First-principles data

F-covered monoclinic HfO2(-111), 18.3 F atoms/nm², reaction Hf* + F* + CH4(g) → Hf(CH3)* + HF(g) at a top Hf atom (originally bonded to already come out onto the surface, 6.3 Å from its site, and has 6 F), on a reconstructed surface, cell area 1.31 nm² by ωB97M-V//r2SCAN+rVV10 (remark: not checked against measurements; the surface has many rebuilt forms, and lower ones may exist; the surface is metastable, as it has a lower form) → reaction energy of the ligand's uptake 2.31 eV
single neon atom on a suspended graphene membrane with one six-membered ring removed and the 6 pore-rim atoms replaced by oxygen by HSE06-D3(BJ) on r2SCAN+rVV10 geometries (remark: r2SCAN+rVV10 missed its lab check on the few such cases measured; partly strain, at r2SCAN+rVV10's lattice constant) → energy at the translocation transition state relative to the isolated gas species and membrane 0.032 eV, energy barrier E_b for crossing the membrane from the physisorption well 0.072 eV
pristine Ru(0001), Si atom (bonded to N and 3 C) of intact adsorbed trimethyl(pyrrolidino)silane, areal coverage of 0.99 per square nanometer by r2SCAN ΔSCF on r2SCAN+rVV10 geometries (remark: not checked against measurements; the hole is probably overscreened in this small cell) → core-level Si 2p3/2 binding-energy shift (relative to Si bonded to N and 3 C in gaseous SiMe3(NC4H8), after adding the adsorbate-free surface's work function) 0.46 eV, final-state (screening) part of the Si 2p3/2 shift (relative to Si bonded to N and 3 C in gaseous SiMe3(NC4H8), after adding the adsorbate-free surface's work function) -1.81 eV
amorphous Ta2O5 with 4.7 OH/nm², reaction O-H* + Hf(NEtMe)4 → O-Hf(NEtMe)3* + HNEtMe (Hf(NEtMe)4 = tetrakis(ethylmethylamido)hafnium), 1.27 nm² surface unit cell, gas-phase pressure of 10 Pa by transition-state theory on optB88-vdW//r2SCAN+rVV10 (remark: not checked against measurements; an upper limit; one patch of a glass that a learned potential made; the slab has a lower form) → −k_B d ln k_des/d(1/T) of the gaseous product at 250 °C 1.03 eV, log10(k_des/s⁻¹) of the gaseous product at 250 °C 8.4
CuAl2 (I4/mcm, no. 140), iron diffusing by the vacancy mechanism, on the Al sublattice, in a pair with one Al vacancy by RPBE on r2SCAN geometries (remark: the same calculation in r2SCAN missed its lab check; an upper bound; a lower path may be missing) → diffusion activation energy at constant vacancy concentration 0.67 eV
B31 NiSi, (V_Ni + Pt_Ni) complex, lowest-energy structure on the migration pathway by r²SCAN (remark: a rival form or path lies close; not checked against measurements) → P_min, lowest principal value of the elastic dipole tensor P_ij (P > 0 for expansion) 3.0 eV, intermediate principal elastic dipole component (sign convention: positive = expansive) 3.9 eV, maximum eigenvalue of the elastic dipole tensor P_ij (positive = expansive) 4.8 eV
amorphous indium gallium zinc oxide with an atomic ratio of In:Ga:Zn = 3:1:2, In atom (bonded to 5 O; 2.66 Å from the defect) at interstitial H (charge +1; as a hydroxyl; nearest metals Zn at 2.4 Å, In at 2.7 Å, In at 2.7 Å, In at 2.7 Å and Ga at 3.4 Å) by r²SCAN (remark: such values missed their lab check, which had only other elements; a learned potential made the glass) → ¹¹⁵In quadrupole coupling C_Q (eQV_zz/h) -75 MHz, quadrupole asymmetry parameter η 0.64
Pca2₁ ZrO2 with 3.12% Ba on cation sites, compensated by vacancies on 1.56% of O sites, (111) thin film under 0% epitaxial strain, equal biaxial, one Zr31BaO63 SQS supercell, single-domain, Cartesian 1 along the longest lattice vector of the polar cell, 3 along +P with fluorite as the zero of polarization by r2SCAN+rVV10 → clamped-ion e33 0.61 C m⁻², internal-strain part of the piezoelectric stress constant e33 -2.26 C m⁻², clamped-ion elastic stiffness constant c33 408 GPa
TiF3 on the Si-terminated (111) surface of C54-phase TiSi2 by RPBE//rev-vdW-DF2 (remark: the same calculation in rev-vdW-DF2 missed its lab check on binding energies) → harmonic free energy of adsorption at 10 Pa and 200 °C 0.12 eV, harmonic free energy of adsorption at 10 Pa and 300 °C 0.37 eV, harmonic free energy of adsorption at 10 Pa and 400 °C 0.61 eV
monoclinic Ga2O3, Te_O center, at the O site with 3 Ga neighbors (average distance 1.91 Å), spin moment 1 μB in the +3 charge state and 0 μB in the +2 charge state by DD-r2SCAN (remark: one charge is never the lowest (negative U); the host also self-traps holes; such barriers missed their lab check, and real ones can be far lower) → classical barrier for hole capture at charge state +2 (configuration-coordinate diagram) 0.27 eV, non-radiative hole-capture barrier by Marcus theory, starting from charge state +2 0.19 eV
diamond cubic Si (Fd-3m), Ga on Si's site next to a vacancy of Si, charge 0, spin 1/2, about Cs symmetry, nucleus: Ga with 3 Si at 2.37 to 2.38 Å, part of the defect, 4.06 Å from the atom with the most spin by PBEsol on HSE06 geometries → local spin population from Voronoi analysis 0.008 electrons
gas-phase formation of Ir(CH3O)(CO)3 and HCl from IrCl(CO)3 and CH3OH by protonolysis by ωB97M-V//ωB97X-D3(BJ) (remark: this method missed its lab check on transition metals' reaction enthalpies) → ΔH of reaction at 298 K 92.6 kJ mol⁻¹, reaction Gibbs free energy (T = 100 °C, p = 1 bar) 97.8 kJ mol⁻¹, reaction Gibbs free energy (T = 200 °C, p = 1 bar) 99.3 kJ mol⁻¹, reaction Gibbs free energy (T = 300 °C, p = 1 bar) 100.6 kJ mol⁻¹, reaction Gibbs free energy (T = 400 °C, p = 1 bar) 101.9 kJ mol⁻¹
polar Pca2₁ phase of HfO2 with 6.25 cat.% Ca and 6.25 cat.% Mo, zero stress, one Hf28Ca2Mo2O64 SQS supercell, coherent switching path through the t-phase by r2SCAN+rVV10 (remark: not checked against measurements) → polarisation switching barrier 41.4 meV per formula unit, E_reversed − E_initial (dopants fixed in place) -8.5 meV per formula unit, switched charge density along c divided by two (P_s) 53.4 μC/cm²
3C-SiC (F-43m), Ni on Si's site by G0W0 from r2SCAN + r2SCAN relaxation energies (remark: less sure for a partly filled d or f shell; not converged with the cell's size; not checked against measurements) → ε(2+/1+) − E_v 0.40 eV
c-BN, Si_N center by HSE (remark: the host's gap may be too narrow; not checked against measurements) → ε(0/1-) − E_v 2.79 eV, E_c − ε(0/1-) 3.00 eV
V on Ta's site in amorphous Ta4N5, mean over sites by RPBE on r2SCAN geometries (remark: not checked against measurements; a learned potential made the glass; sites were chosen for an easy hop of the host's atom) → vacancy-mediated migration barrier into an adjacent Ta vacancy 0.61 eV
low-density a-InGaZnO4 model with ρ = 5.24 g·cm⁻³, In atom (bonded to 5 O; 2.64 Å from the defect) at interstitial H (charge +1; as a hydroxyl; nearest metals In at 2.6 Å, Zn at 2.7 Å, Zn at 2.7 Å, Zn at 2.7 Å and Ga at 3.3 Å) by r²SCAN (remark: not checked against measurements; a learned potential made the glass; without the cell's charged background, about 0.2 eV higher per unit of positive charge; with the core hole its sign may differ) → initial-state In 1s core-level shift (CLS) from the mean In binding energy in the defect-free film 0.63 eV, ΔE_B(In 1s, initial state) with respect to the same site in the defect-free cell 0.31 eV
indium-doped wurtzite GaN (8.33% of cation sites), σ = 0, Ga44In4N48 SQS (one configuration), lowest path found for P reversal of 48 f.u., no constraint on the path by DFT-LDA (remark: not checked against measurements) → polarisation switching barrier 119.6 meV per formula unit
α-cristobalite SiO2 (101) with silanol number α_OH = 4.9 nm⁻² (single silanols), Cl atom (in ClF2; bonded to 2 F, and to O of the surface) of reacted ClF3 (split into ClF2HO (with OH from the slab, with no bond to the surface) and F (on Si)), areal coverage of 0.61 per square nanometer by PBEsol ΔSCF on r2SCAN+rVV10 geometries (remark: not checked against measurements; other products may be lower; less sure, as electrons probably drifted into a level that the hole pulls down) → Cl 2p3/2 XPS peak shift in binding energy, referenced to Cl with 3 bonded F neighbours in ClF3 vapour -2.36 eV
isolated neutral Na–Cu diatomic system, state: lowest found, energy reference: free atoms by scalar-relativistic MP2 (remark: not checked against measurements) → interatomic potential at 1 Å 49.76 eV, interatomic potential at 1.2 Å 18.62 eV, interatomic potential at 1.3 Å 11.68 eV, interatomic potential at 1.4 Å 7.357 eV, interatomic potential at 1.5 Å 4.561 eV, interatomic potential at 1.6 Å 2.683 eV
a Si dangling bond (backed by two Si and one O) near the interface of Al2O3 on Si(001), 0.6 Å into the Si from interface 1, the upper (001) face of Si against Al2O3, total charge +1, reaction: Si-H + H in a bond of the channel → bare Si + H2 by HISS (remark: one path at one site in one model; an end point may not be fully relaxed; more than one step, with one saddle converged; the same calculation in HSE06 missed its lab check) → activation barrier in the forward direction 1.08 eV
surface reaction Ta(CH3)3Cl2* + H* → Ta(CH3)3Cl* + HCl* on the Al-terminated Al3Ta(110) surface by harmonic transition-state theory on RPBE//rev-vdW-DF2 (remark: only an estimate, as no saddle converged) → lg(k_rev/s⁻¹) at 300 °C, site-normalised, unit coverages 4.9
211 MAX phase Nb2AlC by r²SCAN (remark: not checked against measurements) → area fraction of open FS sheets 100 %
aluminum and titanium co-doped monoclinic ZrO2 (P21/c) on 12.5% and 6.25% of cation sites respectively, with 3.12% of O sites vacant for charge compensation, zero stress, one Zr26Al4Ti2O62 special quasirandom structure (SQS) by r2SCAN+rVV10 → mass density 5.408 g/cc, effective phonon frequency of the polar modes 337 cm^-1
amorphous indium gallium zinc oxide with an atomic ratio of In:Ga:Zn = 2:1:1, In atom (bonded to 5 O at 2.04 to 2.19 Å), quenched sample no. 5, free of defects by HSE06 on r2SCAN geometries (remark: such values missed their lab check, which had only other elements; a learned potential made the glass) → ¹¹⁵In quadrupole coupling C_Q (eQV_zz/h) 271 MHz
gaseous C3F8⁺, doublet, cation of: octafluoropropane by ωB97X-D3(BJ) → lowest Hirshfeld partial charge on any F atom -0.02 e, maximum F partial atomic charge (Hirshfeld) 0.06 e, lowest Hirshfeld partial charge on any C atom 0.20 e, maximum C partial atomic charge (Hirshfeld) 0.34 e, minimum stockholder (Hirshfeld) spin population at an individual F atom 0.00, max. Hirshfeld spin on any one F atom 0.10
BH2 adsorbed on Rh(111) precovered with 6.0 Cl per nm², 1.01 nm² cell by rev-vdW-DF2 → shortest B-Rh distance (adsorbate B, surface Rh) 2.08 Å, shortest H-Rh distance (adsorbate H, surface Rh) 1.63 Å, max. B-H bond length (adsorbate) 1.49 Å
Σ35 (513)[11-2] symmetric tilt grain boundary in fluorite CoSi2 by LAK + Landauer transport (remark: the same calculation in r2SCAN missed its lab check on pure metals' clean boundaries) → specific resistance 3.03 fΩ m², average reflection probability R 70.7 %, Landauer conductance per unit area 0.2330 ×10¹⁵ S/m²
Si2N2O (Cmc2_1, no. 36), (V_Si + V_O) complex, charge 0, spin 1, about C1 symmetry, nucleus: O with 2 Si at 1.61 to 1.64 Å, 5.21 Å from the atom with the most spin by DD-PBE0 on HSE06 geometries (remark: the ground state is unsure) → isotropic ¹⁷O hyperfine constant A_iso -2.31 MHz, anisotropic ¹⁷O hyperfine coupling constant b (A∥ = a + 2b) -1.14 MHz, e²qQ/h for ¹⁷O -5.39 MHz, local spin population from Voronoi analysis 0.011 electrons
rhombohedral Bi2Te3 (R-3m), interstitial Al, with the pure elements as reservoirs by rev-vdW-DF2 with HSE06 band edges (remark: a lower state may be missing; not checked against measurements) → defect formation enthalpy with the Fermi energy at midgap 0.13 eV, q minimizing the formation energy E_f(q) at E_F = E_g/2 above the VBM 3 e
the gas-phase ion-pair formation e⁻ + GeMeCl → GeMe⁺ + Cl⁻ + e⁻ by ωB97M-V//ωB97X-D3(BJ) (remark: not checked against measurements) → thermodynamic threshold (T = 0 K) 7.48 eV
TiN(100) (clean surface), reaction [C6H6N]* + HfCl4 → Cl* + [C6H6N]HfCl3 at a full inhibitor layer of aniline (bound by aniline → C6H6N* + ½ H2; 4.5 per nm²), cell footprint 1.78 nm² by optB88-vdW//r2SCAN+rVV10 (remark: not checked against measurements; from a constrained structure, not a true saddle; the constraint may raise the top) → energy of the transition state with respect to the separated reactants 1.22 eV, ΔE‡ (from the adsorbed state) 1.65 eV